According to DFT (r2SCAN), ScNi4In in F-43m has a real part of the relative permittivity at 633 nm of -5.0 and an Im(ε) at 633 nm of 14. According to DFT (r2SCAN), Pd7ZnSb2As2 in I4/mmm has a real part of the relative permittivity at 633 nm of -13 and an Im(ε) at 633 nm of 21. According to DFT (r2SCAN), Y₈GaSe₄S₃ in R-3m, no. 166 has a real part of the relative permittivity at 633 nm of -2.3 and an Im(ε) at 633 nm of 6.2. At the r²SCAN+rVV10 level, SrSnSb in Cmcm, no. 63 shows a real part of the relative permittivity at 633 nm of 8.9 and an Im(ε) at 633 nm of 7.7. According to DFT (r2SCAN), La₂Ni₂In in P4/mbm, no. 127 has a real part of the relative permittivity at 633 nm of -2.7 and an Im(ε) at 633 nm of 19. At the DFT (r2SCAN) level, BaMg₃Au₂ in P6/mmm, no. 191 shows a real part of the relative permittivity at 633 nm of -17 and an Im(ε) at 633 nm of 11. According to DFT (r2SCAN), ScMg₂Zr in P4mm, no. 99 has a real part of the relative permittivity at 633 nm of -5.1 and an Im(ε) at 633 nm of 26. According to DFT (r2SCAN), Sc4Pd7Ge6 in Im-3m has a real part of the relative permittivity at 633 nm of -4.9 and an Im(ε) at 633 nm of 16. According to DFT (r2SCAN), Sc₆BiSb₃As₂ in C2/m, no. 12 has a real part of the relative permittivity at 633 nm of 8.1 and an Im(ε) at 633 nm of 15. At the DFT (r2SCAN) level, Pd4Al3Si in R3 shows a real part of the relative permittivity at 633 nm of 7.4 and an Im(ε) at 633 nm of 20. At the DFT (r2SCAN) level, Gd2B5 in P21/c shows a real part of the relative permittivity at 633 nm of 4.8 and an Im(ε) at 633 nm of 15. At the DFT (r2SCAN) level, KYCu2P2 in P-3m1 shows a real part of the relative permittivity at 633 nm of 13 and an Im(ε) at 633 nm of 16. According to DFT (r2SCAN), FeRh2Pd in R-3m has a real part of the relative permittivity at 633 nm of -19 and an Im(ε) at 633 nm of 26. According to DFT (r2SCAN), CaMg₂Pt₂ in P4/mbm, no. 127 has a real part of the relative permittivity at 633 nm of -7.1 and an Im(ε) at 633 nm of 13. At the DFT (r2SCAN) level, Zr₄Ta₃ in I4/mmm, no. 139 shows a real part of the relative permittivity at 633 nm of -7.1 and an Im(ε) at 633 nm of 12. According to DFT (r2SCAN), PdCu₂Al₄ in I4/mmm, no. 139 has a real part of the relative permittivity at 633 nm of 0.05 and an Im(ε) at 633 nm of 28.